First-principles data

trigonal Mo2Zn3N4 (P31m); r²SCAN; calculated minimum vertical gap between the valence and conduction bands: 0.67 eV